First-principles data

formula; space group; functional; elastic constant C44 [GPa]; ν (Hill average); longitudinal sound velocity vl (polycrystalline) [km/s]; aggregate shear-wave velocity VS [km/s]; elastic Debye temperature θD [K]
Nb2WCN2; P-6m2; PET-MAD-S 1.6 (machine-learned potential); 155.8; 0.236; 6.978; 4.103; 610.4
NiCuTe; P4/nmm; PET-OMat-S (machine-learned potential); 31.37; 0.358; 4.000; 1.879; 249.0
MgPt8; I4/mmm; PET-OMAD-S (machine-learned potential); 100.3; 0.352; 4.210; 2.012; 273.4
MgSc2Co; P4/mmm; PET-OMat-S (machine-learned potential); 44.90; 0.265; 5.426; 3.068; 376.7